At the PET-MAD-S 1.6 (machine-learned potential) level, orthorhombic Al2 As1 Ga2 P3 (Fmm2, No. 42) shows an enthalpy of formation of -0.60 eV/atom.

According to r2SCAN+rVV10, a 2D sheet of rhombohedral Ge1 S2 Sb2 Te2 (R3m, No. 160) (1 layer) has an enthalpy of formation of -0.09 eV/atom.